formula & symmetry & functional & formation energy [eV per atom] \\
\hline
Ga1 Ru2 Sc2 & Immm & r2SCAN & -0.5 \\